Computed values

1. CuH₂O₆Se₂ [P2₁/c], substitutional lithium impurity at the copper site, 1/4 substitution: PBEsol (remark: not the ground state) net spin moment of the cell 2 μB, largest spin moment on one atom 0.469 μB
2. kesterite-type Cu₂GeS₄Zn, substitutional tungsten impurity at the germanium site, 1/4 substitution: r2SCAN net spin moment of the cell 2 μB, largest spin moment on one atom 1.105 μB
3. ordered ZrGe₁.₅Si₀.₅N₄ [R3m], substitutional antimony impurity at the silicon site, 1/4 substitution: optB86b-vdW net spin moment of the cell 0.924 μB, largest spin moment on one atom 0.195 μB
4. lithium barium antimonide LiBaSb [P6₃/mmc], substitutional zinc impurity at the lithium site, 1/8 substitution: PBEsol+D3(BJ) (remark: doubtful) net spin moment of the cell 0.446 μB, largest spin moment on one atom 0.022 μB
5. calcium platinum oxide Ca₂PtO₄ [Pbam], substitutional nitrogen impurity at the oxygen site (next to 2 Pt), 1/16 substitution: GAM net spin moment of the cell 0.999 μB, largest spin moment on one atom 0.481 μB
6. cubic perovskite BaO₃Zr, substitutional hydrogen impurity at the oxygen site, 1/24 substitution: r2SCAN (remark: doubtful) net spin moment of the cell 0.247 μB, largest spin moment on one atom 0.029 μB
7. Ga₂Se₂Te [I4₁md], substitutional chromium impurity at the gallium site, 1/16 substitution: r2SCAN+rVV10 net spin moment of the cell 3 μB, largest spin moment on one atom 3.022 μB
8. indium gallium aluminum phosphide In₂Ga₂Al₃P₇ [R3m], neutral vacancy on the gallium sublattice (site 2 of 2), 42-atom simulation cell: r2SCAN (remark: doubtful: the moment doesn't fit the electron count, so bands are partly filled on this k-mesh) net spin moment of the cell 2.111 μB, largest spin moment on one atom 0.386 μB
9. AsBaCuS₄ [I-4], neutral vacancy on the arsenic sublattice, 28-atom simulation cell: PBEsol (remark: doubtful: the moment doesn't fit the electron count, so bands are partly filled on this k-mesh) net spin moment of the cell 0.887 μB, largest spin moment on one atom 0.130 μB
10. In2TiO5 [Cmcm], neutral In vacancy, 48-atom cell: PBEsol net spin moment of the cell 3 μB, largest spin moment on one atom 0.468 μB
11. Fe-Ir-Ag-Rh compound FeIr₃Ag₂Rh₁₀ [P4mm], intermediate pair configuration: BEEF-vdW (remark: doubtful) net spin moment of the cell 4.597 μB
12. beta-MgMoO4 [C2/m], In substituting for Mo (site 1 of 2), 1 in 4: PBEsol+SOC net spin moment of the cell 2.999 μB, largest spin moment on one atom 0.753 μB, largest orbital moment on one atom, in size 0.002 μB
13. CuCrO2 [Cmcm], neutral Cr vacancy, 32-atom cell: r2SCAN net spin moment of the cell 2 μB, largest spin moment on one atom 2.555 μB
14. strontium iron gallium oxide Sr₃Fe₂GaO₉ [P-3m1], neutral vacancy on the oxygen sublattice (next to 2 Fe), 45-atom simulation cell: HISS net spin moment of the cell 23 μB, largest spin moment on one atom 3.597 μB
15. Sc-Co-Zn compound Sc₅CoZn₄ [P4/mmm], substitutional mercury impurity at the zinc site (8-fold site), 1/16 substitution: SOGGA (remark: doubtful) net spin moment of the cell 1.542 μB
16. zeta-Nb₂O₅, substitutional germanium impurity at the niobium site, 1/8 substitution: PBEsol net spin moment of the cell 0.997 μB, largest spin moment on one atom 0.345 μB
17. ScSCl [Pmmn], Sn substituting for Sc, 1 in 8: rev-vdW-DF2 (remark: doubtful) net spin moment of the cell 0.370 μB, largest spin moment on one atom 0.086 μB
18. Ag₂CO₃ [P2₁/m], substitutional iron impurity at the silver site, 1/12 substitution: PBEsol (remark: doubtful: the moment doesn't fit the electron count, so bands are partly filled on this k-mesh) net spin moment of the cell 3.583 μB, largest spin moment on one atom 3.070 μB
19. hafnium sulfide HfS₃ [P2₁/m], substitutional chromium impurity at the sulfur site (site 2 of 3), 1/24 substitution: vdW-DF (remark: doubtful: the moment doesn't fit the electron count, so bands are partly filled on this k-mesh) net spin moment of the cell 4.658 μB, largest spin moment on one atom 3.778 μB
20. rhombohedral Ba₂BiO₆Ta, substitutional lead impurity at the bismuth site, 1/4 substitution: revTPSS (remark: doubtful) net spin moment of the cell 0.407 μB, largest spin moment on one atom 0.097 μB
21. Cd₅Se₃Te₄Zn₂ [R3m], substitutional antimony impurity at the selenium site (site 2 of 3), 1/9 substitution: MS-B86bl (remark: doubtful) net spin moment of the cell 0.171 μB, largest spin moment on one atom 0.016 μB
22. Mg3Zn4O7 [C2/m], neutral Zn vacancy (site 1 of 2), 42-atom cell: mBEEF net spin moment of the cell 2 μB, largest spin moment on one atom 0.196 μB
23. Li2Ti6O13 [C2/m], N substituting for O (site 2 of 7), 3.85% N: PBEsol net spin moment of the cell 1 μB, largest spin moment on one atom 0.435 μB
24. cadmium iron oxide CdFe₂O₄ [I4₁/amd], neutral fluorine interstitial, 28-atom simulation cell: MS-B86bl net spin moment of the cell 1 μB, largest spin moment on one atom 4.029 μB
25. tetragonal LaO₄V [I4₁/amd], substitutional copper impurity at the vanadium site, 1/6 substitution: r2SCAN+D3(BJ) net spin moment of the cell 4 μB, largest spin moment on one atom 1.158 μB
26. scandium vanadium oxide ScVO₄ [C2/c], substitutional indium impurity at the vanadium site, 1/4 substitution: r2SCAN net spin moment of the cell 2 μB, largest spin moment on one atom 0.647 μB
27. Cd₆S₂Se₃Te [P31m], neutral vacancy on the cadmium sublattice (next to 2 S, 1 Se and 1 Te), 36-atom simulation cell: BLYP+D3 (remark: doubtful: the moment doesn't fit the electron count, so bands are partly filled on this k-mesh) net spin moment of the cell 1.242 μB, largest spin moment on one atom 0.464 μB
28. In2Al2AsSb3 [P-4m2], neutral Sb-on-In antisite, 32-atom cell: SCAN+rVV10 net spin moment of the cell 0.066 μB, largest spin moment on one atom 0.007 μB
29. barium magnesium copper antimonide Ba₃Mg₂Cu₂Sb₄ [P-3m1], neutral vacancy on the copper sublattice, 44-atom simulation cell: PBEsol (remark: doubtful: the moment doesn't fit the electron count, so bands are partly filled on this k-mesh) net spin moment of the cell 0.553 μB, largest spin moment on one atom 0.049 μB
30. 2H-BaNiO₃ [P6₃/mmc], substitutional antimony impurity at the nickel site, 1/12 substitution: PBEsol net spin moment of the cell 1 μB, largest spin moment on one atom 0.304 μB
31. SrCaSiO4 [P21/m], Sb substituting for Si, 1 in 4: revTPSS net spin moment of the cell 1 μB, largest spin moment on one atom 0.200 μB
32. Ni₅Se₂Si, neutral nickel on the selenium site in a sheet, 32-atom simulation cell: LDA (remark: doubtful) net spin moment of the cell 0.000 μB